Computed values

ordered GaSe₀.₅S₀.₅, neutral S(Ga) (next to 1 Ga and 3 Se) in a sheet, 36-atom cell by DFT (LDA) (remark: doubtful) → WF 5.78 eV
rock-salt ScP (Fm-3m), (001) surface, 10.5 Å film by vdW-DF-cx → WF 4.35 eV
ScZr3Si4 (Imm2), (100) surface, 5.7 Å film by DFT (LDA) → WF 3.71 eV
GaNbSi2 (P21), (001) surface, 5.0 Å film by DFT-PBEsol → WF 4.69 eV
monoclinic AgAl₃(010) slab (C2/m, no. 12), 5.9 Å film by PBE+D3(BJ) → WF 4.46 eV
hexagonal In₃Sr(0001) slab (P6₃/mmc, no. 194), 5.0 Å film by DFT-PBEsol → WF 3.48 eV
Ca₂CuO₂Br₂, ultrathin sheet by r²SCAN+SOC → WF 5.43 eV
orthorhombic TiPtSi₂(100) slab (Pmn2₁, no. 31), 4.0 Å film by DFT-PBE → WF 4.62 eV
orthorhombic SrPtIn₂(001) slab (Cmcm, no. 63), 12.0 Å film by DFT-PBE → WF 3.83 eV
orthorhombic indium antimonide(010) slab (Pmmn, no. 59), 8.8 Å film by DFT (LDA) → WF 4.64 eV; vs experiment: InSb (zinc blende, F-43m): work function 4.77 eV
PtTe (R-3m), sheet, 3 layers by DFT-r2SCAN → WF 4.73 eV
tetragonal AuTlSe₂(100) slab (I4̄m2, no. 119), 3.7 Å film by DFT-r2SCAN → WF 5.60 eV
ThCu2Ge2, (100) film, about 8 Å thick (on the ordered crystal's own axes) by rev-vdW-DF2 → WF 4.26 eV
rhombohedral TiGePTe₂ (R3m, no. 160), ultrathin sheet, 1 layer by r²SCAN+D3(BJ)-ATM (remark: doubtful) → WF 5.21 eV
monoclinic ordered Hf₀.₅Zr₀.₅Si(010) slab (P2₁/m, no. 11), 7.6 Å film by DFT-PBE → WF 3.55 eV
cubic Co₃Cu(111) slab (Pm3̄m, no. 221), 6.1 Å film by DFT-PBE → WF 4.95 eV